Computed values

DyCu2Ga2 (#139) by PBEsol => cell volume per atom 16.8 A^3/atom
RhNi3Cu3Al (#160) by PBEsol => cell volume per atom 11.5 A^3/atom